Calculated properties

PBEsol0 gives GaNbO4 (I-4m2) a calculated direct gap E_g,dir of 4.176 eV.

r2SCAN predicts that Ba2TiSnO6 (P4/mmm, No. 123) (uniaxial strain ε = +1.2% along [001]) has a calculated direct gap E_g,dir of 2.458 eV.